HSE predicts that Re2CoZn (P4mm) (on the lattice of Mn2CoZn) (remark: without LO-TO splitting) has a top zone-centre optical mode of 203 cm-1.

WC gives CoPtSi4 (P4/mmm, No. 123) (remark: doubtful) a DOS within ~0.4 eV of EF of 0.253 states/eV per atom.

r²SCAN gives C4LaY (Cmmm, No. 65) a formation energy per atom of -0.4 eV per atom.

OFR2 predicts that Ag4ScY (C2/m, No. 12) ((010) biaxial strain, ε = +1.5%) has a V/N of 20 Å3/atom.

HSE06+D3(BJ) predicts that HfSe2Te2Zr (P2/m, No. 10) has a DOS within ~0.2 eV of EF of 0.098 states/eV per atom.

GGA-PBEsol gives CaKO4RbSn (P2/m, No. 10) (remark: without LO-TO splitting) a top zone-centre optical mode of 512 cm-1.

rVV10 predicts that F2H4P2Sn (C2/m, No. 12) ((001) biaxial strain, ε = -1%) has a V/N of 14 Å3/atom.

PET-OMat-S (machine-learned potential) predicts that Cd3STe3Zn (Pmm2, No. 25) has a V/N of 32 Å3/atom.

Tersoff (force field) gives CSi7 (Amm2, No. 38) a V/N of 17 Å3/atom.

PET-OMAD-S (machine-learned potential) predicts that N3TaW2 (P31m, No. 157) has a lowest ω_opt(Γ) (< 0 if imaginary) of 34.37 cm-1.

HSE06+D3(BJ) gives S3SeSnZr (P3m1, No. 156) a V/N of 22 Å3/atom.

HSE predicts that AgBa2Si (R3m, No. 160) has an elastic modulus C13 of 2.96 GPa, an elastic modulus C33 of 20.62 GPa, an elastic modulus C44 of 1.17 GPa and a Poisson's ratio νH in the Hill approximation of 0.301.

r²SCAN gives Pd2Ni4ZnCd5 (I4/mmm) (at 6 GPa) a lowest ω_opt(Γ) (< 0 if imaginary) of 81.48 cm-1.

LDA predicts that Sr2TiGeO6 (Fm-3m) (remark: without LO-TO splitting) has a top zone-centre optical mode of 853 cm-1.

HSE predicts that BiCa2Cd2P2SbSr2 (Cm, No. 8) has a computed lowest direct band-gap energy E_dir of 0.969 eV.

GGA-PBEsol gives CaGa2Pt4Sr3 (C2, No. 5) a V/N of 22 Å3/atom.

HSEsol gives BaGaZn (P6_3/mmc, No. 194) (cell parameters taken from SrZnGa) (remark: doubtful: it relaxed to a cell whose proportions differ from the given one's by over 8%; without LO-TO splitting) a top zone-centre optical mode of 198 cm-1.

r2SCANh gives gudmundite (FeSSb) a computed energy band gap of 1.3 eV.

r²SCAN predicts that BrC2KN2 (C2/m, No. 12) has a lowest ω_opt(Γ) (< 0 if imaginary) of -152.5 cm-1.

r2SCAN+rVV10+SOC gives GeIn2Te4 (R3m) a DOS within ~0.2 eV of EF of 0.195 states/eV per atom.

r²SCAN predicts that AgHfPt2 (I4/mmm, No. 139) has a bulk resistivity × MFP, basal plane of 20.48 10⁻¹⁶ Ω m² and a ρ × λ parallel to the c axis of 9.631 10⁻¹⁶ Ω m².

DD-r2SCANH gives AlInO2 (I4mm, No. 107) (+1% uniaxial deformation along [110]) a computed lowest direct band-gap energy E_dir of 4.368 eV.

TM gives PtS10Sn2Zr2 (P-3m1, No. 164) a computed lowest direct band-gap energy E_dir of 1.300 eV.

GFN1-xTB (tight binding) predicts that GeSi3 (R-3, No. 148) has a V/N of 21 Å3/atom.

r2SCAN-L predicts that C2GePb2Sn (P3m1, No. 156) has a V/N of 22 Å3/atom.

PET-OMAD-S (machine-learned potential) predicts that Sc3SeW2 (Immm, No. 71) has a formation energy per atom of 0.1 eV per atom.

PET-OMat-S (machine-learned potential) predicts that AlAsGa4Sb4 (Imm2, No. 44) has a θD from the mean sound velocity of 264.2 K.

PET-OMat-S (machine-learned potential) gives silver aluminum telluride (P-4m2, No. 115) a lowest ω_opt(Γ) (< 0 if imaginary) of 41.87 cm-1, a mean κ_lat (T = 300 K) of 2.316 W m⁻¹ K⁻¹, a lattice thermal conductivity κ⊥ (normal to c) at room temperature of 2.594 W m⁻¹ K⁻¹, a lattice thermal conductivity κL along c at room temperature of 1.761 W m⁻¹ K⁻¹ and an isotropic average of the lattice thermal conductivity tensor at room temperature in the absence of isotopic disorder of 2.332 W m⁻¹ K⁻¹.

PET-OMat-S (machine-learned potential) gives AsBaLi2P (I4mm, No. 107) a lowest ω_opt(Γ) (< 0 if imaginary) of 109.2 cm-1.

PBEsol+SOC predicts that Co2Ge2TaTi (P4mm, No. 99) (cell parameters taken from TiTaV2Ge2) has a net magnetization of 0.2 Bohr magnetons per atom.

r2SCAN0 predicts that Cd3S5Se3Zn5 (P3m1, No. 156) has a computed energy band gap of 3.1 eV.

TPSSh gives Al2Ga4PSb5 (P3m1, No. 156) a V/N of 28 Å3/atom.